Simulation summary

According to PBE0-D3(BJ), the gas-phase reaction TiCl3(OiPr) → TiCl2(OiPr) + Cl has an initial-state Ti-Cl bond length for the ligand that is lost of 2.192 Å, a total Wiberg-Mayer bond order to the leaving ligand of 0.98, a k_rel (relaxed force constant) of the bond undergoing dissociation of 246 N/m, a Bader charge of the leaving ligand in the reactant of -0.57 e and an electronic dissociation energy with fragments kept at their geometries in the reactant of 426 kJ mol⁻¹.
According to PBE0-D3(BJ), the gas-phase reaction TiCl3(OH) → TiCl2(OH) + Cl has an initial-state Ti-Cl bond length for the ligand that is lost of 2.180 Å, a total Wiberg-Mayer bond order to the leaving ligand of 1.02, a k_rel (relaxed force constant) of the bond undergoing dissociation of 249 N/m, a Bader charge of the leaving ligand in the reactant of -0.55 e and an electronic dissociation energy with fragments kept at their geometries in the reactant of 422 kJ mol⁻¹.
According to PBE0-D3(BJ), the gas-phase reaction TiCl4 → TiCl3 + Cl has an initial-state Ti-Cl bond length for the ligand that is lost of 2.163 Å, a total Wiberg-Mayer bond order to the leaving ligand of 1.08, a k_rel (relaxed force constant) of the bond undergoing dissociation of 269 N/m, a Bader charge of the leaving ligand in the reactant of -0.52 e and an electronic dissociation energy with fragments kept at their geometries in the reactant of 406 kJ mol⁻¹.
According to PBE0-D3(BJ), the gas-phase reaction TiCp2Cl2 → TiCp2Cl + Cl has an initial-state Ti-Cl bond length for the ligand that is lost of 2.319 Å, a total Wiberg-Mayer bond order to the leaving ligand of 0.79, a k_rel (relaxed force constant) of the bond undergoing dissociation of 143 N/m, a Bader charge of the leaving ligand in the reactant of -0.64 e and an electronic dissociation energy with fragments kept at their geometries in the reactant of 359 kJ mol⁻¹.